Calculated properties

With hybrid DFT (HSE06), we obtain for ScNi in #221 (after r2SCAN structural relaxation) a product ρλ of resistivity and mean free path (constant mean free path) of 7.19 ×10⁻¹⁶ Ω m².
Calculations on the reaction W(CO)4* → W(CO)3* + CO* on Si-terminated tetragonal WSi2(112) with harmonic transition-state theory on RPBE//rev-vdW-DF2 (remark: no saddle, as the path falls straight to the products) yield a log10 of the forward rate constant in s⁻¹ (200 °C) of 12.5, a log10 of the forward rate constant in s⁻¹ (300 °C) of 12.7, a log10 of the forward rate constant in s⁻¹ (400 °C) of 12.8 and a log10 of the backward rate constant in s⁻¹ (300 °C, per site at unit coverages) of 7.8.
With r2SCAN on r2SCAN+rVV10 geometries, we obtain for a C atom (in C5H8InO3; bonded to H and 2 C) of the adsorbed product of the step O-In(acac)2* + H2O → O-In(OH)(acac)* + Hacac (earlier: In(acac)3 binds at O-H and loses acac as Hacac) on OH-terminated amorphous InGaZnO4 (6.9 OH nm⁻²) (adsorbed at an areal density of 0.86/nm²) (remark: one small patch, and a learned potential made the glass; the surface is metastable, as it has a lower form; the product may have lower forms) a Bader charge of C (ground state) of 0.00 e, a Bader charge of C (with the core hole, counting its charge) of -1.32 e and an adsorbate's gain of Bader electrons with the core hole (which overstates the charge transfer) of 0.13.
With HSE06 on r2SCAN geometries, we obtain for carbon replacing arsenic at the intrinsic stacking fault on the (111) plane in InAs in #216 (in the q = -1 charge state) (remark: not checked against measurements) a segregation energy (on the site nearest the fault plane, negative if bound, from the side of the polar fault on which the guest's energy is lower) of 0.034 eV and a segregation energy (on the lowest site near the fault, negative if bound, from the side of the polar fault on which the guest's energy is lower) of 0.007 eV.
Calculations on the reaction Ti(N(CH3)2)N* + H* → TiN* + HN(CH3)2* on N/Ti-terminated TiN(100) with r2SCAN+rVV10//rev-vdW-DF2 (remark: this method puts whole depositions too far uphill) yield a reaction energy (each species adsorbed separately) of 0.96 eV.
With DFT (r2SCAN), we obtain for an O atom (bonded to 1 Ga and 2 Zn; to 2 Ga and 1 Zn without the defect; 3.67 Å from the defect) at interstitial H (charge -1; as a hydroxyl; nearest metals Ga at 2.3 Å, Ga at 2.4 Å, Ga at 2.4 Å, Ga at 2.9 Å and Ga at 3.0 Å) in amorphous gallium zinc oxide with an atomic Ga:Zn ratio of 5:1 (remark: such values missed their lab check; a learned potential made the glass; metals trap two of the electrons, and in HSE06 such forms are almost never as stable as charge +1) a quadrupole coupling C_Q of ¹⁷O of 3.55 MHz and a field-gradient asymmetry η of 0.41.
With DFT (r2SCAN), we obtain for polar o-Hf0.5Zr0.5O2 co-doped on the cation sublattice with Y (3.12%) and Ta (3.12%) (zero pressure, single Hf15Zr15YTaO64 SQS realization, lowest switching path found with all atoms free to move independently, 32 f.u.) (remark: not checked against measurements) a switching barrier of 52.1 meV per formula unit.
With RPBE ΔSCF on r2SCAN+rVV10 geometries, we obtain for a C atom (bonded to 3 H and C) of intact adsorbed butanal on 0.5 ML O(3-fold hollow)/Mo(110)-(2×1) (adsorbed at an areal density of 0.89/nm²) (remark: its lab check passed, but had no case like this; the hole is probably overscreened in this small cell) a core-level C 1s binding energy (from the Fermi level, calibrated to one measured line) of 284.86 eV.
With transition-state theory on HSE06-D3(BJ)//r2SCAN+rVV10, we obtain for the etch step CHF3(g) → CHF2 (on 1 Ge) + F (on 1 Ge) (CHF3 breaking its C-F bond) on p(2×2) asymmetric-dimer reconstruction of bare Ge(100) (in-plane supercell area: 1.28 nm2) (remark: not checked against measurements) a log10 of the rate of crossing the barrier in s⁻¹ (from the gas at 1 Torr, per free site, 25 °C) of -16.2, a log10 of the rate of crossing the barrier in s⁻¹ (from the gas at 1 Torr, per free site, 250 °C) of -8.5, a log10 of the rate of crossing the barrier in s⁻¹ (from the gas at 1 Torr, per free site, 600 °C) of -4.1, a log10 of the rate constant of crossing the barrier in s⁻¹ (from the adsorbed state, 25 °C) of -9.1 and a log10 of the rate constant of crossing the barrier in s⁻¹ (from the adsorbed state, 250 °C) of -0.1.
With transition-state theory with Eckart tunneling on ωB97M-V//ωB97X-D3(BJ), we obtain for the gas-phase addition MoO2Br2 + SiH2Cl2 → MoO(SiH2ClO)Br2Cl (remark: not checked against measurements; may be far slower at low pressure) a log10 of the rate constant in cm³ molecule⁻¹ s⁻¹ (100 °C, high-pressure limit) of -26.8, a log10 of the rate constant in cm³ molecule⁻¹ s⁻¹ (200 °C, high-pressure limit) of -24.4, a log10 of the rate constant in cm³ molecule⁻¹ s⁻¹ (300 °C, high-pressure limit) of -22.8 and a log10 of the rate constant in cm³ molecule⁻¹ s⁻¹ (400 °C, high-pressure limit) of -21.6.
With binary-encounter-Bethe (BEB) theory on Hartree-Fock orbitals with an ωB97M-V threshold, we obtain for gaseous ZrHCl3 (name: trichlorohydridozirconium) (remark: not checked against measurements; Hartree-Fock's electronic state may differ from DFT's) an electron-impact ionization rate coefficient (Maxwellian electrons, kT = 2 eV) of 1.6e-16 m³/s, an electron-impact ionization rate coefficient (Maxwellian electrons, kT = 3 eV) of 1.9e-15 m³/s, an electron-impact ionization rate coefficient (Maxwellian electrons, kT = 5 eV) of 1.5e-14 m³/s and an electron-impact ionization rate coefficient (Maxwellian electrons, kT = 10 eV) of 8.7e-14 m³/s.
Calculations on an isolated neutral Be–Zr atom pair (pair energy minus the sum of the isolated-atom energies, lowest state found) with scalar-relativistic LDA (remark: not checked against measurements) yield an interaction energy (0.1 Å apart) of 10957.0 eV, an interaction energy (0.125 Å apart) of 7558.5 eV, an interaction energy (0.15 Å apart) of 5459.9 eV, an interaction energy (0.2 Å apart) of 3169.1 eV, an interaction energy (0.25 Å apart) of 2050.6 eV and an interaction energy (0.3 Å apart) of 1411.3 eV.